| Formula | Space group | Method | Average of the 6 shortest interatomic distances from the N site [angstrom] |
|---|---|---|---|
| TaNb<sub>5</sub>N<sub>6</sub> | Cm, no. 8 | DFT-r2SCAN | 2.234 |